Ca2Pd3AgGa4 in P-4m2 | r2SCAN | average volume per atom: 19 Å³ per atom